Calculated properties

formula  system  functional  remark  result
m-Hf0.5Zr0.5O2 (010) slab in vacuum (P21/c, 7 cation layers)  plane-by-plane Hf/Zr ordering, uncovered surfaces  HSE06 on r2SCAN+rVV10 geometries  this method missed its lab check; the k-mesh can miss a band edge  ionisation energy (from the bulk band edge, mean of both faces) 8.91 eV
bare monoclinic HfO2(-111) substrate  ordered monolayer of the sulfonic acid C18H38O3S (R-SO3H → RSO3* + H*, R = octadecyl, H* on a surface anion)  r2SCAN+rVV10 on rev-vdW-DF2 geometries  this kind of calculation missed its lab check  packing density with the lowest energy per molecule (out of 2.29 and 4.58) 2.29 molecules/nm²
gas-phase dissociation SiH2(OtBu) → SiH(OtBu) + H  -  B2GP-PLYP-D3(BJ)//ωB97X-D3(BJ)  not checked against measurements  bond dissociation energy at 0 K 2.33 eV
GaAs  Cu replacing Ga (CuGa), charge-state-specific ground-state geometry  DFT-HSE06  -  lowest principal value of the elastic dipole (positive if it expands the crystal) (charge -1, Fermi level at the valence band top) -5.3 eV; middle principal value of the elastic dipole (positive if it expands the crystal) (charge -1, Fermi level at the valence band top) -0.5 eV; highest principal value of the elastic dipole (positive if it expands the crystal) (charge -1, Fermi level at the valence band top) -0.5 eV
one Sc atom on free-standing graphene with a hexavacancy (one ring removed)  -  RPBE on r2SCAN+rVV10 geometries  the same calculation in r2SCAN+rVV10 missed its lab check  binding energy (at its deepest site, against the free atom, positive if bound) 8.93 eV; energy relative to an adatom on the pristine sheet (at its deepest site) -8.08 eV
AlN  vacancy–H complex (Vac_{N}–H_{i}), spin-1/2 center with charge -1 and roughly C1 symmetry  DFT-HSE06  -  net spin on all the Al atoms 0.69 electrons; net spin on all the H atoms 0.04 electrons; net spin on all the N atoms 0.28 electrons
first intermediate in the aqueous cleavage of the Si-Ge bond of Si(GeH3)(OH)2-GeH3 (a cluster model of SiGe) by two HF  3 further explicit waters, etchant at 1 mol/L, its parts already together, associative path; at this point: adduct  B3LYP-D4/C-PCM  -  Si-Ge distance (bond to the leaving group) 2.403 Å; Si-F distance (new bond) 1.754 Å; angle between the new bond and the bond to the leaving group 91 degrees
amorphous 4:1:1 indium-gallium-zinc oxide  Ga atom (neighbours O at 1.87, 1.90 and 2.00 Å; H at 1.58 Å; nearest metal In at 3.05 Å; 1.58 Å from the defect) at an O vacancy holding one H (charge +1; as H on metal; the missing O was bonded to 1 In and 2 Ga; nearest metals Ga at 1.8 Å, In at 2.3 Å, Ga at 2.7 Å, In at 3.6 Å and In at 3.6 Å)  LAK on r2SCAN geometries  such values missed their lab check; a learned potential made the glass  quadrupole coupling C_Q of ⁷¹Ga 29.2 MHz; field-gradient asymmetry η 0.39
N dangling bond (back-bonded to two Si atoms) with added H near the Si3N4/Si(001) interface  d_int = 3.4 Å (in a-Si3N4, from interface #1)  DFT-HSE06  one site in one model; shallow levels aren't counted; a lower structure may be missing  stable charge across the gap of Si 0.00 e
amorphous SiO2 with 4.1 OH per nm²  reaction O-H* + HfCp(NMe2)3 → O-Hf(C5H5)(NMe2)2* + HNMe2 (HfCp(NMe2)3 = (cyclopentadienyl)tris(dimethylamido)hafnium) at a full inhibitor layer of pivalic acid (bound by tBuCOOH + OH* → C5H9O2* + H2O; 2.8 per nm²), less one molecule per cell,, 1.45 nm² cell, gas at 10 Pa  transition-state theory on HSE06-D3(BJ)//r2SCAN+rVV10  not checked against measurements; an unconfirmed saddle; one patch of a glass that a learned potential made; the separated products may be too high; the slab has a lower form; with estimated vibrations  log10 of the net rate per site in s⁻¹, ignoring competing reactions (150 °C) -4.0; log10 of the net rate per site in s⁻¹, ignoring competing reactions (250 °C) -4.2; log10 of the net rate per site in s⁻¹, ignoring competing reactions (350 °C) -4.2
non-crystalline InGaZnO4  In atom (bonded to 5 O at 2.09 to 2.24 Å), quenched sample no. 2, free of defects  r2SCAN with semicore states  such values missed their lab check, which had only other elements; a learned potential made the glass  quadrupole coupling C_Q of ¹¹⁵In -214 MHz
α-Al2O3(0001) bearing 15.3 bridging OH groups per nm², after uptake of 0.7 HF per nm²  removal of one surface atom as H2O(g), simulation cell with a 1.37 nm² cross-section parallel to the surface  RPBE//r2SCAN+rVV10  not checked against measurements; a rebuilt layer, which a real surface needn't reach; an upper bound  removal energy (at the easiest site found, with any ligands taken from the surface) 0.24 eV